First-principles data

Within DFT-LDA, Pd₂CoNiSb₈ [No. 2] is found to have a theoretical energy gap of 0.0 eV.
The (100) face of Zr₅TiC₆ [No. 12] (film thickness 6.9 Å) was studied in vdW-DF-C09, where its DOS within ~0.2 eV of E_F equals 0.181 states/eV per atom.
LaCuCoP2 [I-4m2] was studied in DFT (PBEsol) (remark: without LO-TO splitting), where its highest phonon wavenumber at q = 0 (without LO–TO splitting) equals 337 cm^-1.
Mn6Al11Tl [C2/m] (close pair) was studied in DFT-LDA (remark: not the ground state; doubtful: it includes the strain energy of another functional's geometry), where its pairwise interaction energy ΔE_int (positive = repulsive) equals -0.032 eV.
A V_As (q = 0) center (site 2 of 2) in Nb₂AsP [No. 5] (pure-element reservoirs, 36-atom supercell) was studied in r2SCAN meta-GGA (remark: doubtful), where its defect formation energy equals 3.8 eV.
Within r2SCAN meta-GGA, a neutral Al vacancy (site 3 of 4) in Al4PAs3 [Pm] (32-atom cell) is found to have a mean outward relaxation of the nearest neighbours around the defect of -0.026 Å and a maximum atomic displacement in the host lattice of 0.084 Å.
Within DFT (PBEsol), Fe₃CoSn₄ [No. 229] (remark: not the ground state) is found to have a DOS within ~0.4 eV of E_F of 0.903 states/eV per atom, a spin polarization near E_F of 10.16 %, a largest atomic spin magnetic moment of 0.534 Bohr magnetons, a magnetocrystalline anisotropy energy (MAE, easy axis positive) of 0.000 meV/atom, a K_u of 0.000 MJ/m³ and a M_orb for the most magnetic atomic species of 0.013 Bohr magnetons.
The (101̄0) face of Y₃PtAl₃Ge₂ [No. 189] (film thickness 12.0 Å) was studied in r2SCAN meta-GGA, where its average nearest-neighbor distance ⟨d_NN⟩ equals 2.743 Å, its film thickness measured between the outermost atomic centers equals 10.93 Å and its shortest interatomic distance d_min equals 2.584 Å.
Within DFT (PBEsol), the (010) surface of TaRhGe [Pnma] (3.8 Å film) is found to have a WF of 4.5 eV.
Within sX-LDA, the (101̄0) face of ZnPbF₆ [No. 148] (film thickness 4.6 Å) is found to have an electron affinity χ of 8.8 eV.
Fe₄CoNi₂ [No. 42] was studied in PET-OMat-S (machine-learned potential), where its volume equals 11 A^3/atom.
Within r2SCAN meta-GGA, a Fe_Cu (q = 0) center (site 1 of 2) in FePtCu₂ [No. 119] (cell size N_atoms = 32) is found to have a DOS within ~0.4 eV of E_F of 0.564 states/eV per atom, a spin polarization near E_F of -55.98 %, a net μ_spin per cell of 32.01 Bohr magnetons and a largest atomic spin magnetic moment of 3.344 Bohr magnetons.
Within MACE-MPA-0 (machine-learned potential), Ca2Zn2SO3 [Pmm2] is found to have a ΔH_f of -1.9 eV/atom.
Within TM, Ta₁₅Ru [No. 221] is found to have a DOS within ~0.4 eV of E_F of 1.180 states/eV per atom.
A thin (101̄0)-oriented layer of CaSn₂ (approximately 12 Å thick, with Ge on the outermost Sn sites) was studied in PBEsol+D3(BJ) (remark: doubtful), where its WF equals 4.3 eV.
Within r2SCAN meta-GGA, a Bi_Cu center in wurtzite-stannite Cu₂HgSiSe₄ (1 of 8 replaced) is found to have a ΔE_sub of 2.2 eV.
Within PET-MAD-S 1.6 (machine-learned potential), a Vac_Ti (q = 0) center (14-fold site) in Ti₂V₅W₅ [No. 156] (pure-element reservoirs, 36-atom supercell) is found to have a defect formation energy of 3.3 eV.
A (110) film of WCu4Al3 (about 8 Å thick, with Pt for the outermost Al) was studied in BEEF-vdW, where its WF equals 4.9 eV.
Sc₄Si₃ [No. 220] was studied in MS0, where its DOS within ~0.4 eV of E_F equals 0.441 states/eV per atom.
A thin (112̄0)-oriented layer of Fe₃CoNi (approximately 7 Å thick, with Al on the outermost Fe sites) was studied in WC, where its theoretical energy gap equals 0.0 eV.
A V_Ge (q = 0) center in HfFe₂Ge [No. 225] (cell size N_atoms = 32) was studied in DFT (PBEsol) (remark: doubtful: the moment doesn't fit the electron count, so bands are partly filled on this k-mesh), where its net μ_spin per cell equals 3.553 Bohr magnetons and its largest atomic spin magnetic moment equals 0.276 Bohr magnetons.
An isolated sheet of magnesium iodide (MgI₂) [No. 166] (layer count 2) was studied in DFT-LDA, where its cleavage energy equals 0.1 J/m^2.
Within SCAN+rVV10, the (001) face of magnesium tetraboride (MgB₄) [No. 62] (film thickness 11.1 Å) (remark: doubtful: it includes the strain energy of another functional's geometry) is found to have a γ_surf of 2.6 J/m^2.
A Ti_In center in Li₂InAlSe₄ [No. 121] (1 of 4 replaced) was studied in r2SCAN meta-GGA, where its lattice parameter along the a axis equals 5.692 Å, its cell parameter along the c axis equals 12.01 Å, its average nearest-neighbor distance at the 4-coordinate dopant site equals 2.491 Å and its volume change per atom equals -0.540 %.